First-principles data

1. vapor-phase exchange reaction [Rh(acac)(cod)] + SiH2I2 → [Rh(cod)I] + SiH2IOC(CH3)(CHC(CH3)(O)), acac: acetylacetonate, cod: 1,5-cyclooctadiene: transition-state theory with Eckart tunneling on PBE0-D3(BJ)//ωB97X-D3(BJ) (remark: not checked against measurements) log10 of the rate constant in cm³ molecule⁻¹ s⁻¹ (100 °C, high-pressure limit) -22.9, log10 of the rate constant in cm³ molecule⁻¹ s⁻¹ (200 °C, high-pressure limit) -21.6, log10 of the rate constant in cm³ molecule⁻¹ s⁻¹ (300 °C, high-pressure limit) -20.8, log10 of the rate constant in cm³ molecule⁻¹ s⁻¹ (400 °C, high-pressure limit) -20.2
2. the gas-phase protolysis Ru(Me-amd)2(CO)2 + CH3CH(CH3)OH → Ru(CH3CH(CH3)O)(Me-amd)(CO)2 + HMe-amd, HMe-amd: N,N'-dimethylacetamidine, Me-amd: N,N'-dimethylacetamidinate: transition-state theory with Eckart tunneling on r²SCAN-D4//ωB97X-D3(BJ) (remark: the same calculation in ωB97M-V missed its lab check on rates) log10 of the rate constant in cm³ molecule⁻¹ s⁻¹ (100 °C, high-pressure limit) -21.7, log10 of the rate constant in cm³ molecule⁻¹ s⁻¹ (200 °C, high-pressure limit) -19.2, log10 of the rate constant in cm³ molecule⁻¹ s⁻¹ (300 °C, high-pressure limit) -18.5, log10 of the rate constant in cm³ molecule⁻¹ s⁻¹ (400 °C, high-pressure limit) -18.2
3. homogeneous gas reaction B(CH3)3 + CF3 → B(CH2)(CH3)2 + CHF3 (abstraction route): transition-state theory with Eckart tunneling on ωB97M-V//ωB97X-D3(BJ) log10 of the rate constant in cm³ molecule⁻¹ s⁻¹ (100 °C, high-pressure limit) -17.0, log10 of the rate constant in cm³ molecule⁻¹ s⁻¹ (200 °C, high-pressure limit) -16.4, log10 of the rate constant in cm³ molecule⁻¹ s⁻¹ (300 °C, high-pressure limit) -16.0, log10 of the rate constant in cm³ molecule⁻¹ s⁻¹ (400 °C, high-pressure limit) -15.6
4. protonolysis reaction SiBr4(g) + CH3SH(g) → SiBr3SCH3(g) + HBr(g): transition-state theory with Eckart tunneling on CCSD(T)//ωB97X-D3(BJ) (remark: the same calculation in ωB97M-V missed its lab check on rates; part of the path wasn't followed, so the barrier may be higher; its basis overbinds saddles with such heavy atoms, so the barrier is probably too low) log10 of the rate constant in cm³ molecule⁻¹ s⁻¹ (100 °C, high-pressure limit) -31.1, log10 of the rate constant in cm³ molecule⁻¹ s⁻¹ (200 °C, high-pressure limit) -27.5, log10 of the rate constant in cm³ molecule⁻¹ s⁻¹ (300 °C, high-pressure limit) -25.2, log10 of the rate constant in cm³ molecule⁻¹ s⁻¹ (400 °C, high-pressure limit) -23.5
5. exchange reaction RhCl(CO)2(g) + SiF4(g) → RhF(CO)2(g) + SiClF3(g): transition-state theory with Eckart tunneling on PBE0-D3(BJ)//ωB97X-D3(BJ) (remark: not checked against measurements; in ωB97M-V at 300 °C it's limited by the products' separation, so only an upper bound; overstated, as the saddle lies below the reactants) log10 of the rate constant in cm³ molecule⁻¹ s⁻¹ (100 °C, high-pressure limit) -25.3, log10 of the rate constant in cm³ molecule⁻¹ s⁻¹ (200 °C, high-pressure limit) -21.8, log10 of the rate constant in cm³ molecule⁻¹ s⁻¹ (300 °C, high-pressure limit) -19.4, log10 of the rate constant in cm³ molecule⁻¹ s⁻¹ (400 °C, high-pressure limit) -17.8
6. exchange reaction Mo(CH2CHCH2)4(g) + Si2H6(g) → MoH(CH2CHCH2)3(g) + CH2CHCH2SiH2SiH3(g): transition-state theory with Eckart tunneling on r²SCAN-D4//ωB97X-D3(BJ) (remark: not checked against measurements; part of the path wasn't followed, so the barrier may be higher) log10 of the rate constant in cm³ molecule⁻¹ s⁻¹ (100 °C, high-pressure limit) -31.8, log10 of the rate constant in cm³ molecule⁻¹ s⁻¹ (200 °C, high-pressure limit) -28.1, log10 of the rate constant in cm³ molecule⁻¹ s⁻¹ (300 °C, high-pressure limit) -25.7, log10 of the rate constant in cm³ molecule⁻¹ s⁻¹ (400 °C, high-pressure limit) -23.9
7. protonolysis reaction GeH2Cl2(g) + H2(g) → GeH3Cl(g) + HCl(g): transition-state theory with Eckart tunneling on PW6B95-D3(BJ)//ωB97X-D3(BJ) (remark: the same calculation in ωB97M-V missed its lab check on rates) log10 of the rate constant in cm³ molecule⁻¹ s⁻¹ (100 °C, high-pressure limit) -40.0, log10 of the rate constant in cm³ molecule⁻¹ s⁻¹ (200 °C, high-pressure limit) -34.0, log10 of the rate constant in cm³ molecule⁻¹ s⁻¹ (300 °C, high-pressure limit) -30.1, log10 of the rate constant in cm³ molecule⁻¹ s⁻¹ (400 °C, high-pressure limit) -27.3
8. gas-phase reaction of NbBr5 with (CH3)3CNH2 to form Nb((CH3)3CNH)Br4 by proton transfer and HBr elimination: transition-state theory with Eckart tunneling on r²SCAN-D4//ωB97X-D3(BJ) (remark: the same calculation in ωB97M-V missed its lab check on rates) log10 of the rate constant in cm³ molecule⁻¹ s⁻¹ (100 °C, high-pressure limit) -20.4, log10 of the rate constant in cm³ molecule⁻¹ s⁻¹ (200 °C, high-pressure limit) -19.4, log10 of the rate constant in cm³ molecule⁻¹ s⁻¹ (300 °C, high-pressure limit) -18.7, log10 of the rate constant in cm³ molecule⁻¹ s⁻¹ (400 °C, high-pressure limit) -18.2
9. the gas-phase protolysis SiH2FN(CH3)2 + HF → SiHF2N(CH3)2 + H2: transition-state theory with Eckart tunneling on r²SCAN-D4//ωB97X-D3(BJ) (remark: the same calculation in ωB97M-V missed its lab check on rates) log10 of the rate constant in cm³ molecule⁻¹ s⁻¹ (100 °C, high-pressure limit) -24.5, log10 of the rate constant in cm³ molecule⁻¹ s⁻¹ (200 °C, high-pressure limit) -22.2, log10 of the rate constant in cm³ molecule⁻¹ s⁻¹ (300 °C, high-pressure limit) -20.6, log10 of the rate constant in cm³ molecule⁻¹ s⁻¹ (400 °C, high-pressure limit) -19.4
10. gas-phase reaction of IrCl(CO)3 with SiH2Cl2 giving the oxidative-addition product IrH(SiHCl2)Cl(CO)3: transition-state theory with Eckart tunneling on r²SCAN-D4//ωB97X-D3(BJ) (remark: the same calculation in ωB97M-V missed its lab check on rates; may be far slower at low pressure) log10 of the rate constant in cm³ molecule⁻¹ s⁻¹ (100 °C, high-pressure limit) -16.9, log10 of the rate constant in cm³ molecule⁻¹ s⁻¹ (200 °C, high-pressure limit) -16.6, log10 of the rate constant in cm³ molecule⁻¹ s⁻¹ (300 °C, high-pressure limit) -16.3, log10 of the rate constant in cm³ molecule⁻¹ s⁻¹ (400 °C, high-pressure limit) -16.1
11. the gas-phase silylation MoBr4 + SiH2Cl2 → Mo(SiHCl2)Br3 + HBr: transition-state theory with Eckart tunneling on PW6B95-D3(BJ)//ωB97X-D3(BJ) (ωB97X-V for some structures) (remark: not checked against measurements) log10 of the rate constant in cm³ molecule⁻¹ s⁻¹ (100 °C, high-pressure limit) -31.5, log10 of the rate constant in cm³ molecule⁻¹ s⁻¹ (200 °C, high-pressure limit) -27.8, log10 of the rate constant in cm³ molecule⁻¹ s⁻¹ (300 °C, high-pressure limit) -25.4, log10 of the rate constant in cm³ molecule⁻¹ s⁻¹ (400 °C, high-pressure limit) -23.6
12. gas-phase reaction Ru(C2H5)Cp(CO)2 + SiCl(OSiH3)3 → Ru(C2H5)Cl(CO)2 + Si(OSiH3)3(cyclo[CHCHCHCHCH]), second reactant: a molecular model of a chloride; surface modeled: silica: transition-state theory with Eckart tunneling on PW6B95-D3(BJ)//ωB97X-D3(BJ) (remark: not checked against measurements) log10 of the rate constant in cm³ molecule⁻¹ s⁻¹ (100 °C, high-pressure limit) -45.3, log10 of the rate constant in cm³ molecule⁻¹ s⁻¹ (200 °C, high-pressure limit) -39.5, log10 of the rate constant in cm³ molecule⁻¹ s⁻¹ (300 °C, high-pressure limit) -35.6, log10 of the rate constant in cm³ molecule⁻¹ s⁻¹ (400 °C, high-pressure limit) -32.9
13. exchange reaction Si(CH3)(OCH3)3(g) + Al(CH3)3(g) → Si(CH3)2(OCH3)2(g) + Al(CH3O)(CH3)2(g): transition-state theory with Eckart tunneling on PBE0-D3(BJ)//ωB97X-D3(BJ) (remark: not checked against measurements) log10 of the rate constant in cm³ molecule⁻¹ s⁻¹ (100 °C, high-pressure limit) -21.4, log10 of the rate constant in cm³ molecule⁻¹ s⁻¹ (200 °C, high-pressure limit) -20.4, log10 of the rate constant in cm³ molecule⁻¹ s⁻¹ (300 °C, high-pressure limit) -19.7, log10 of the rate constant in cm³ molecule⁻¹ s⁻¹ (400 °C, high-pressure limit) -19.1
14. protonolysis reaction GeH(OCH3)3(g) + CH3OH(g) → Ge(OCH3)4(g) + H2(g): transition-state theory with Eckart tunneling on ωB97M-V//ωB97X-D3(BJ) (remark: this method missed its lab check on rates) log10 of the rate constant in cm³ molecule⁻¹ s⁻¹ (100 °C, high-pressure limit) -33.4, log10 of the rate constant in cm³ molecule⁻¹ s⁻¹ (200 °C, high-pressure limit) -29.6, log10 of the rate constant in cm³ molecule⁻¹ s⁻¹ (300 °C, high-pressure limit) -27.1, log10 of the rate constant in cm³ molecule⁻¹ s⁻¹ (400 °C, high-pressure limit) -25.2
15. gas-phase reaction of Al(CH3)3 with (CH3)2NNH2 to form Al(CH3N(CH3)NH)(CH3)2 by proton transfer and CH4 elimination: transition-state theory with Eckart tunneling on ωB97M-V//ωB97X-D3(BJ) (remark: this method missed its lab check on rates) log10 of the rate constant in cm³ molecule⁻¹ s⁻¹ (100 °C, high-pressure limit) -16.9, log10 of the rate constant in cm³ molecule⁻¹ s⁻¹ (200 °C, high-pressure limit) -16.6, log10 of the rate constant in cm³ molecule⁻¹ s⁻¹ (300 °C, high-pressure limit) -16.3, log10 of the rate constant in cm³ molecule⁻¹ s⁻¹ (400 °C, high-pressure limit) -16.0
16. the gas-phase protolysis SiCl4 + HBr → SiBrCl3 + HCl: transition-state theory with Eckart tunneling on ωB97M-V//ωB97X-D3(BJ) (remark: this method missed its lab check on rates) log10 of the rate constant in cm³ molecule⁻¹ s⁻¹ (100 °C, high-pressure limit) -37.3, log10 of the rate constant in cm³ molecule⁻¹ s⁻¹ (200 °C, high-pressure limit) -32.1, log10 of the rate constant in cm³ molecule⁻¹ s⁻¹ (300 °C, high-pressure limit) -28.6, log10 of the rate constant in cm³ molecule⁻¹ s⁻¹ (400 °C, high-pressure limit) -26.2
17. silylation channel of the gas-phase VOCl3 + SiHCl3 reaction leading to VO(SiCl3)Cl2 + HCl: transition-state theory with Eckart tunneling on PBE0-D3(BJ)//ωB97X-D3(BJ) (remark: not checked against measurements) log10 of the rate constant in cm³ molecule⁻¹ s⁻¹ (100 °C, high-pressure limit) -36.3, log10 of the rate constant in cm³ molecule⁻¹ s⁻¹ (200 °C, high-pressure limit) -31.7, log10 of the rate constant in cm³ molecule⁻¹ s⁻¹ (300 °C, high-pressure limit) -28.7, log10 of the rate constant in cm³ molecule⁻¹ s⁻¹ (400 °C, high-pressure limit) -26.5
18. homogeneous gas reaction RuCl4 + CH3 → RuCl3 + CH3Cl (abstraction route): transition-state theory with Eckart tunneling on r²SCAN-D4//ωB97X-D3(BJ) (remark: not checked against measurements; a ground state's spin is unsure; needs a change of spin, so may be far slower; another path, which needs no crossing of spins, may set the rate; overstated, as the saddle lies below the reactants) log10 of the rate constant in cm³ molecule⁻¹ s⁻¹ (100 °C, quartet path, high-pressure limit) -9.2, log10 of the rate constant in cm³ molecule⁻¹ s⁻¹ (200 °C, quartet path, high-pressure limit) -9.2, log10 of the rate constant in cm³ molecule⁻¹ s⁻¹ (300 °C, quartet path, high-pressure limit) -9.2, log10 of the rate constant in cm³ molecule⁻¹ s⁻¹ (400 °C, quartet path, high-pressure limit) -9.2
19. exchange reaction TaH3(CH3O)2(g) + AlH3(g) → TaH4(CH3O)(g) + AlH2(CH3O)(g): transition-state theory with Eckart tunneling on PBE0-D3(BJ)//ωB97X-D3(BJ) (remark: not checked against measurements; in ωB97M-V at 300 °C it's limited by the products' separation, so only an upper bound; overstated, as the saddle lies below the reactants; the pair may be trapped as a complex) log10 of the rate constant in cm³ molecule⁻¹ s⁻¹ (100 °C, high-pressure limit) -18.3, log10 of the rate constant in cm³ molecule⁻¹ s⁻¹ (200 °C, high-pressure limit) -16.0, log10 of the rate constant in cm³ molecule⁻¹ s⁻¹ (300 °C, high-pressure limit) -14.5, log10 of the rate constant in cm³ molecule⁻¹ s⁻¹ (400 °C, high-pressure limit) -13.4
20. gas-phase protonolysis Hf(N(CH3)2)4 + N2H4 → Hf(N(CH3)2)3(NH2NH) + HN(CH3)2: transition-state theory with Eckart tunneling on ωB97M-V//ωB97X-D3(BJ) (remark: this method missed its lab check on rates; overstated, as the saddle lies below the reactants) log10 of the rate constant in cm³ molecule⁻¹ s⁻¹ (100 °C, high-pressure limit) -13.2, log10 of the rate constant in cm³ molecule⁻¹ s⁻¹ (200 °C, high-pressure limit) -13.6, log10 of the rate constant in cm³ molecule⁻¹ s⁻¹ (300 °C, high-pressure limit) -13.9, log10 of the rate constant in cm³ molecule⁻¹ s⁻¹ (400 °C, high-pressure limit) -14.0
21. oxidative addition of HBr to Rh(C2H4)2(acac) in the gas phase, giving RhH(C2H4)2(acac)Br, acac: acetylacetonate: transition-state theory with Eckart tunneling on ωB97M-V//ωB97X-D3(BJ) (remark: this method missed its lab check on rates; part of the path wasn't followed, so the barrier may be higher; may be far slower at low pressure) log10 of the rate constant in cm³ molecule⁻¹ s⁻¹ (100 °C, high-pressure limit) -18.9, log10 of the rate constant in cm³ molecule⁻¹ s⁻¹ (200 °C, high-pressure limit) -17.7, log10 of the rate constant in cm³ molecule⁻¹ s⁻¹ (300 °C, high-pressure limit) -16.9, log10 of the rate constant in cm³ molecule⁻¹ s⁻¹ (400 °C, high-pressure limit) -16.3
22. protonolysis reaction Ta(CH3O)2Br3(g) + CH3OH(g) → Ta(CH3O)3Br2(g) + HBr(g): transition-state theory with Eckart tunneling on PBE0-D3(BJ)//ωB97X-D3(BJ) (remark: the same calculation in ωB97M-V missed its lab check on rates) log10 of the rate constant in cm³ molecule⁻¹ s⁻¹ (100 °C, high-pressure limit) -14.8, log10 of the rate constant in cm³ molecule⁻¹ s⁻¹ (200 °C, high-pressure limit) -14.8, log10 of the rate constant in cm³ molecule⁻¹ s⁻¹ (300 °C, high-pressure limit) -14.7, log10 of the rate constant in cm³ molecule⁻¹ s⁻¹ (400 °C, high-pressure limit) -14.6
23. gas-phase protolysis SiH(N(CH3)2)3 + HCOOH → SiH(N(CH3)2)2(OCHO) + HN(CH3)2: transition-state theory with Eckart tunneling on PBE0-D3(BJ)//ωB97X-D3(BJ) (remark: the same calculation in ωB97M-V missed its lab check on rates; overstated, as the saddle lies below the reactants) log10 of the rate constant in cm³ molecule⁻¹ s⁻¹ (100 °C, high-pressure limit) -12.3, log10 of the rate constant in cm³ molecule⁻¹ s⁻¹ (200 °C, high-pressure limit) -13.0, log10 of the rate constant in cm³ molecule⁻¹ s⁻¹ (300 °C, high-pressure limit) -13.4, log10 of the rate constant in cm³ molecule⁻¹ s⁻¹ (400 °C, high-pressure limit) -13.6
24. the gas-phase ligand exchange Pt(CH3)3Cp + AlCl3 → Pt(CH3)3Cl + AlCpCl2: transition-state theory with Eckart tunneling on PBE0-D3(BJ)//ωB97X-D3(BJ) (remark: not checked against measurements; in ωB97M-V at 300 °C it's limited by the products' separation, so only an upper bound; overstated, as the saddle lies below the reactants) log10 of the rate constant in cm³ molecule⁻¹ s⁻¹ (100 °C, high-pressure limit) -20.1, log10 of the rate constant in cm³ molecule⁻¹ s⁻¹ (200 °C, high-pressure limit) -17.6, log10 of the rate constant in cm³ molecule⁻¹ s⁻¹ (300 °C, high-pressure limit) -15.9, log10 of the rate constant in cm³ molecule⁻¹ s⁻¹ (400 °C, high-pressure limit) -15.0